First-principles data

DFT (r2SCAN) predicts that NaInTa(PO$_4$)$_3$ in R3c has an unsigned quadrupole coupling constant (QCC) of In of 50.3 MHz, a highest-frequency In NQR line of 8.38 MHz, an EFG tensor eigenvalue V$_{zz}$ for Ta of -7.20 ×10²¹ V/m², a quadrupole asymmetry parameter for tantalum of 0.00, an unsigned quadrupole coupling constant (QCC) of Ta of 552 MHz and a highest-frequency Ta NQR line of 118 MHz.

DFT (r2SCAN) predicts that Sc2BiP in R-3m has an unsigned quadrupole coupling constant (QCC) of Bi of 165 MHz, a highest-frequency Bi NQR line of 27.5 MHz, an EFG tensor eigenvalue V$_{zz}$ for P of -0.47 ×10²¹ V/m² and a quadrupole asymmetry parameter for phosphorus of 0.00.

DFT (r2SCAN) gives BiTaO$_4$ in C2/c an unsigned quadrupole coupling constant (QCC) of Ta of 1304 MHz and a highest-frequency Ta NQR line of 279 MHz.

r2SCAN+rVV10 gives Rb$_5$O$_2$Br in Cmcm an unsigned quadrupole coupling constant (QCC) of Br of 12.5 MHz and a highest-frequency Br NQR line of 6.93 MHz.

DFT (r2SCAN) predicts that SrLaPdAu in Amm2 has an unsigned quadrupole coupling constant (QCC) of La of 15.1 MHz, a highest-frequency La NQR line of 3.05 MHz, an EFG tensor eigenvalue V$_{zz}$ for Pd of 6.46 ×10²¹ V/m², a quadrupole asymmetry parameter for palladium of 0.27, an unsigned quadrupole coupling constant (QCC) of Pd of 103 MHz and a highest-frequency Pd NQR line of 30.5 MHz.

DFT (r2SCAN) gives Sr$_2$Mg$_4$Ga$_3$Al in P-4m2 an unsigned quadrupole coupling constant (QCC) of Al of 8.39 MHz and a highest-frequency Al NQR line of 2.52 MHz.

DFT (r2SCAN) predicts that CaMg$_3$GeN$_4$ in Cm has an unsigned quadrupole coupling constant (QCC) of Ge of 28.8 MHz and a highest-frequency Ge NQR line of 4.79 MHz.

r2SCAN+rVV10 predicts that NaLiGa$_2$Cl$_8$ in I-4m2 has an unsigned quadrupole coupling constant (QCC) of Li of 0.013 MHz and a highest-frequency Li NQR line of 0.006 MHz.

DFT (r2SCAN) gives NaCaF$_3$ in Pnma an unsigned quadrupole coupling constant (QCC) of Ca of 1.69 MHz and a highest-frequency Ca NQR line of 0.360 MHz.

r2SCAN+rVV10 gives Ba2Sr3CaTe6 in C2/m an unsigned quadrupole coupling constant (QCC) of Ca of 0.193 MHz and a highest-frequency Ca NQR line of 0.041 MHz.

r2SCAN+U gives BiNiPtO$_6$ in P4$_2$nm an unsigned quadrupole coupling constant (QCC) of Ni of 3.68 MHz and a highest-frequency Ni NQR line of 2.02 MHz.

r2SCAN+U predicts that Sr$_2$CoRhO$_6$ in C2/m has an unsigned quadrupole coupling constant (QCC) of Co of 123 MHz, a highest-frequency Co NQR line of 26.2 MHz, an EFG tensor eigenvalue V$_{zz}$ for Rh of -4.47 ×10²¹ V/m² and a quadrupole asymmetry parameter for rhodium of 0.05.

r2SCAN+rVV10 gives HgTaS$_2$ in R-3m an unsigned quadrupole coupling constant (QCC) of S of 0.218 MHz and a highest-frequency S NQR line of 0.109 MHz.

DFT (r2SCAN) gives La$_2$CuIn in P4/mmm an unsigned quadrupole coupling constant (QCC) of Cu of 3.86 MHz, a highest-frequency Cu NQR line of 1.93 MHz, an EFG tensor eigenvalue V$_{zz}$ for In of -9.86 ×10²¹ V/m², a quadrupole asymmetry parameter for indium of 0.00, an unsigned quadrupole coupling constant (QCC) of In of 184 MHz and a highest-frequency In NQR line of 30.7 MHz.

DFT (r2SCAN) gives ScMgZr4 in P21/m an unsigned quadrupole coupling constant (QCC) of Mg of 3.82 MHz and a highest-frequency Mg NQR line of 1.06 MHz.

r2SCAN+U gives Ca2NiAtO6 in P21/c an unsigned quadrupole coupling constant (QCC) of Ni of 0.628 MHz, a highest-frequency Ni NQR line of 0.357 MHz, an EFG tensor eigenvalue V$_{zz}$ for At of 2.74 ×10²¹ V/m² and a quadrupole asymmetry parameter for astatine of 0.83.

r2SCAN+rVV10 predicts that CsSCN in Pnma has an unsigned quadrupole coupling constant (QCC) of S of 35.6 MHz and a highest-frequency S NQR line of 17.8 MHz.

DFT (r2SCAN) predicts that HfZrMnCo in P4mm has an unsigned quadrupole coupling constant (QCC) of Zr of 11.1 MHz, a highest-frequency Zr NQR line of 3.34 MHz, an EFG tensor eigenvalue V$_{zz}$ for Mn of -0.80 ×10²¹ V/m², a quadrupole asymmetry parameter for manganese of 0.00, an unsigned quadrupole coupling constant (QCC) of Mn of 6.37 MHz and a highest-frequency Mn NQR line of 1.91 MHz.

r2SCAN+rVV10 gives Pb$_2$SBr$_2$ in Cmcm an unsigned quadrupole coupling constant (QCC) of Br of 55.2 MHz and a highest-frequency Br NQR line of 29.7 MHz.

DFT (r2SCAN) gives Ca$_3$Au$_2$In$_3$ in P-62m an unsigned quadrupole coupling constant (QCC) of In of 177 MHz and a highest-frequency In NQR line of 27.4 MHz.

DFT (r2SCAN) predicts that Mg$_2$Pd$_5$Sb in Pbam has an unsigned quadrupole coupling constant (QCC) of Sb of 70.0 MHz and a highest-frequency Sb NQR line of 21.0 MHz.

DFT (r2SCAN) predicts that Nb$_2$Cr$_3$Si in R-3m has an unsigned quadrupole coupling constant (QCC) of Cr of 17.6 MHz, a highest-frequency Cr NQR line of 10.0 MHz, an EFG tensor eigenvalue V$_{zz}$ for Si of -3.27 ×10²¹ V/m² and a quadrupole asymmetry parameter for silicon of 0.00.

DFT (r2SCAN) gives CaMgAu$_2$Ga in I-4m2 an unsigned quadrupole coupling constant (QCC) of Mg of 0.567 MHz, a highest-frequency Mg NQR line of 0.170 MHz, an EFG tensor eigenvalue V$_{zz}$ for Ga of -1.02 ×10²¹ V/m², a quadrupole asymmetry parameter for gallium of 0.00, an unsigned quadrupole coupling constant (QCC) of Ga of 4.23 MHz and a highest-frequency Ga NQR line of 2.11 MHz.

DFT (r2SCAN) gives Li$_2$CaSiS$_4$ in I-42m an unsigned quadrupole coupling constant (QCC) of S of 17.2 MHz and a highest-frequency S NQR line of 8.78 MHz.

DFT (r2SCAN) gives Cu$_2$HgO$_4$ in I4$_1$/a an unsigned quadrupole coupling constant (QCC) of O of 6.54 MHz and a highest-frequency O NQR line of 1.89 MHz.

DFT (r2SCAN) predicts that Zr$_6$NS in R32 has an unsigned quadrupole coupling constant (QCC) of S of 0.810 MHz and a highest-frequency S NQR line of 0.405 MHz.

r2SCAN+rVV10 gives C$_4$H$_4$AgF$_4$N$_2$NbO in Cmce an unsigned quadrupole coupling constant (QCC) of N of 3.76 MHz and a highest-frequency N NQR line of 3.28 MHz.

DFT (r2SCAN) gives ErNiGe in Pnma an unsigned quadrupole coupling constant (QCC) of Ge of 31.4 MHz and a highest-frequency Ge NQR line of 5.21 MHz.

r2SCAN+U predicts that RbK2PuI8 in P-1 has an unsigned quadrupole coupling constant (QCC) of K of 0.726 MHz and a highest-frequency K NQR line of 0.405 MHz.

DFT (r2SCAN) gives Sc2Pd4GaAl in P-3m1 an unsigned quadrupole coupling constant (QCC) of Ga of 40.3 MHz, a highest-frequency Ga NQR line of 20.2 MHz, an EFG tensor eigenvalue V$_{zz}$ for Al of 3.42 ×10²¹ V/m², a quadrupole asymmetry parameter for aluminum of 0.00, an unsigned quadrupole coupling constant (QCC) of Al of 12.1 MHz and a highest-frequency Al NQR line of 3.64 MHz.

DFT (r2SCAN) predicts that MgHfCuIn in P4mm has an unsigned quadrupole coupling constant (QCC) of Hf of 834 MHz, a highest-frequency Hf NQR line of 179 MHz, an EFG tensor eigenvalue V$_{zz}$ for Cu of 1.04 ×10²¹ V/m², a quadrupole asymmetry parameter for copper of 0.00, an unsigned quadrupole coupling constant (QCC) of Cu of 5.55 MHz and a highest-frequency Cu NQR line of 2.77 MHz.

r2SCAN+rVV10 gives Ag2HgSeI2 in Cmc21 an unsigned quadrupole coupling constant (QCC) of I of 104 MHz and a highest-frequency I NQR line of 27.7 MHz.